First-principles data

MgScIrNi (F-43m, no. 216) was studied in r2SCAN meta-GGA, where its elastic stiffness c44 equals 77.99 GPa, its Poisson's ratio (Hill) equals 0.331, its polycrystalline P-wave velocity equals 4.876 km s⁻¹, its transverse sound velocity v_t of the polycrystalline aggregate equals 2.451 km s⁻¹ and its θ_D^el equals 330.0 K.

Within MACE-MPA-0 (machine-learned potential), BaAgGa3 (I4mm, no. 107) is found to have an elastic stiffness c44 of 30.62 GPa, a Poisson's ratio (Hill) of 0.275, a polycrystalline P-wave velocity of 3.401 km s⁻¹, a transverse sound velocity v_t of the polycrystalline aggregate of 1.895 km s⁻¹ and a θ_D^el of 218.9 K.

Mg3RhAg2 (P4/mmm, no. 123) was studied in PET-OMAD-S (machine-learned potential), where its elastic stiffness c44 equals 56.76 GPa, its Poisson's ratio (Hill) equals 0.298, its polycrystalline P-wave velocity equals 4.431 km s⁻¹, its transverse sound velocity v_t of the polycrystalline aggregate equals 2.377 km s⁻¹ and its θ_D^el equals 309.6 K.

Al3N2P (P3m1) was studied in HISS, where its elastic stiffness c44 equals 74.47 GPa, its Poisson's ratio (Hill) equals 0.256, its hardness (Vickers, empirical estimate) equals 13.61 GPa, its polycrystalline P-wave velocity equals 9.627 km s⁻¹, its transverse sound velocity v_t of the polycrystalline aggregate equals 5.512 km s⁻¹ and its θ_D^el equals 774.3 K.

Within DFT-LDA, CoPtSi (F-43m) is found to have an elastic stiffness c44 of 62.51 GPa, a Poisson's ratio (Hill) of 0.345, a polycrystalline P-wave velocity of 5.407 km s⁻¹, a transverse sound velocity v_t of the polycrystalline aggregate of 2.630 km s⁻¹ and a θ_D^el of 372.8 K.

Within DFT (PBEsol), SrCuGaN (P4/nmm, no. 129) is found to have an elastic stiffness c44 of 32.58 GPa, a Poisson's ratio (Hill) of 0.313, a polycrystalline P-wave velocity of 4.779 km s⁻¹, a transverse sound velocity v_t of the polycrystalline aggregate of 2.493 km s⁻¹ and a θ_D^el of 324.6 K.

Co5In3 (Im-3m, no. 229) was studied in DFT (PBEsol), where its elastic stiffness c44 equals 95.80 GPa, its max. Γ phonon freq. (computed cell) equals 270.2 cm⁻¹, its largest atomic spin magnetic moment equals 1.911 Bohr magnetons, its Poisson's ratio (Hill) equals 0.331, its polycrystalline P-wave velocity equals 4.976 km s⁻¹ and its transverse sound velocity v_t of the polycrystalline aggregate equals 2.499 km s⁻¹.

Within GFN1-xTB (tight binding), Ga2Al4P3As3 (P3m1, no. 156) is found to have an elastic stiffness c44 of 26.69 GPa, a Poisson's ratio (Hill) of 0.286, a hardness (Vickers, empirical estimate) of 5.030 GPa, a polycrystalline P-wave velocity of 5.582 km s⁻¹, a transverse sound velocity v_t of the polycrystalline aggregate of 3.058 km s⁻¹ and a θ_D^el of 362.5 K.

SrLaAg2Bi2 (P-3m1) was studied in PET-MAD-S 1.6 (machine-learned potential), where its elastic stiffness c44 equals 21.67 GPa, its Poisson's ratio (Hill) equals 0.283, its polycrystalline P-wave velocity equals 2.972 km s⁻¹, its transverse sound velocity v_t of the polycrystalline aggregate equals 1.636 km s⁻¹ and its θ_D^el equals 175.8 K.

Zr4NiPd (P4/mmm, no. 123) was studied in EAM (force field), where its elastic stiffness c44 equals 65.97 GPa, its Poisson's ratio (Hill) equals 0.370, its polycrystalline P-wave velocity equals 4.670 km s⁻¹, its transverse sound velocity v_t of the polycrystalline aggregate equals 2.123 km s⁻¹ and its θ_D^el equals 264.7 K.

Within PET-OMat-S (machine-learned potential), Nb3V2CN4 (P3m1, no. 156) is found to have an elastic stiffness c44 of 160.7 GPa, a Poisson's ratio (Hill) of 0.244, a polycrystalline P-wave velocity of 8.900 km s⁻¹, a transverse sound velocity v_t of the polycrystalline aggregate of 5.181 km s⁻¹ and a θ_D^el of 787.0 K.

InAl3BP5 (R3m) was studied in PET-OMat-S (machine-learned potential), where its elastic stiffness c44 equals 39.14 GPa, its Poisson's ratio (Hill) equals 0.278, its hardness (Vickers, empirical estimate) equals 6.421 GPa, its polycrystalline P-wave velocity equals 6.803 km s⁻¹, its transverse sound velocity v_t of the polycrystalline aggregate equals 3.770 km s⁻¹ and its θ_D^el equals 460.2 K.